* layered hexagonal MgMoN$_2$, -1% uniaxial deformation along [0001]: AM05 static k value 15.2